First-principles data

CaMgBiCl [R3̄m] by PBEsol+D3 => energy of formation -1.4 eV per atom
La₂PdPt [Amm2] by r2SCAN => energy of formation -1.1 eV per atom
SiSbTe₃ [R3̄] by MACE-MPA-0+D3(BJ) (machine-learned potential) => energy of formation -0.1 eV per atom
W₂RuNi [Pmm2] by AM05 => energy of formation 0.1 eV per atom
Pb₂HfTiO₆ [Imm2] by r2SCAN => energy of formation -2.6 eV per atom
Ac₂NSeI [C2/m] by PBEsol => energy of formation -1.7 eV per atom
TiN [P6̄m2] by r2SCAN+rVV10 => energy of formation -1.7 eV per atom [measured: TiN (cubic, Fm-3m): formation enthalpy = -338 kJ/mol (298 K)]
ordered Hf₀.₅Zr₁.₅Pt [P4mm] by PBEsol => energy of formation -0.7 eV per atom
Ca₂ScNbO₆ [Fm3̄m] by r2SCAN => energy of formation -3.3 eV per atom
Cs₂PuBr₃Cl₃ [P1] by PBEsol => energy of formation -1.9 eV per atom
SrCaPt₃Zn [R3m] by LDA => energy of formation -0.9 eV per atom
TiNiCu [I4mm] by HSE06 (remark: doubtful: it includes the strain energy of another functional's geometry) => energy of formation -0.3 eV per atom
YAlF₆ [Fm3̄m] by r2SCAN+rVV10 => energy of formation -4.2 eV per atom
CdZn₆S₇ [R3m] by MACE-MPA-0 (machine-learned potential) => energy of formation -0.8 eV per atom
TiNb₃C₂P₂ [P3m1] by BEEF-vdW (remark: doubtful: it includes the strain energy of another functional's geometry) => energy of formation -0.9 eV per atom
Rb2GaF5 [P4/mmm] by PBEsol => energy of formation -2.8 eV per atom
ordered La₂Se₂.₇₅S₀.₂₅ [Pm] by MACE-MPA-0+D3(BJ) (machine-learned potential) => energy of formation -2.1 eV per atom
HfV3O8 [Immm] by HSE06 => energy of formation -2.8 eV per atom
Ge₈SSe₃Te₄ [R3̄m] by r2SCAN+rVV10+SOC (remark: doubtful: it includes the strain energy of another functional's geometry) => energy of formation -0.1 eV per atom
AlTlSb₂ [I4̄2d] by HSE06 => energy of formation -0.1 eV per atom
Ga₂AlAs₃ [C222] by PBEsol+D3 (remark: doubtful: it includes the strain energy of another functional's geometry) => energy of formation -0.4 eV per atom
LiPr₂O₃H [Immm] by MACE-MPA-0 (machine-learned potential) => energy of formation -2.6 eV per atom
RbInF₂Cl₂ [P4/mmm] by PBEsol => energy of formation -2.1 eV per atom
SrGa₂Se₂Te₂ [Cccm] by PBEsol+D3 (remark: doubtful: it includes the strain energy of another functional's geometry) => energy of formation -0.9 eV per atom